{"formula": "Ag", "sg": "R3̄m", "xc": "r2SCAN meta-GGA", "DOS near EF (about ±0.2 eV) [states/eV per atom]": 0.267, "average Fermi velocity [10⁵ m/s]": 14.04}